Simulation summary

We ran r2SCAN+rVV10 on KCaP [P6₃/mmc] and found that its ΔHf is -0.88 eV atom⁻¹.